Simulation summary

| compound | space group | theory | remark | mixing enthalpy with respect to Pm-3m BaZrO3 and Pm-3m BaTiO3 [meV atom⁻¹] |
|---|---|---|---|---|
| cubic ordered BaZr0.5Ti0.5O3 | Fm-3m | PET-MAD-S 1.6 (machine-learned potential) | doubtful: the cell and its end members may not have kept one structure | -2.749 |